Computed values

Ta5W4 (I4/mmm, tetragonal) by r2SCAN+rVV10 → net magnetic moment 0.00 μB/atom